DFT-PBEsol run on Li2MgZnH6 (space group R3, rhombohedral) (remark: doubtful: the cell and its end members may not have kept one structure) finished: energy of mixing ΔE_mix (reference states: LiMgH3 and LiZnH3, both in space group R3c) = 11.42 meV atom⁻¹